harmonic transition-state theory on RPBE//rev-vdW-DF2 run on Ni(tmeda)Cl2* + AlH2* → Ni(tmeda)Cl* + AlH2Cl* on Al-terminated NiAl(100), tmeda: tetramethylethylenediamine (remark: the barrier may be too low, as DFT didn't follow the whole path; the barrier may be far too high, as the path may not begin at the reactant's lowest pose) finished: log10 of the forward rate constant in site⁻¹ s⁻¹ at 200 °C and unit coverages = 8.2, log10 of the forward rate constant in site⁻¹ s⁻¹ at 300 °C and unit coverages = 9.2, log10 of the forward rate constant in site⁻¹ s⁻¹ at 400 °C and unit coverages = 9.9, log10 of the reverse rate constant in s⁻¹ at 300 °C, per site at unit coverages = 6.7
ωB97X-D3(BJ) run on the gas-phase abstraction InF3 + GeH3 → InF2 + GeH3F finished: entropy change of the reaction at 298 K and 1 bar = 4.4 J/(mol K), change in zero-point energy on reaction = 7.9 kJ/mol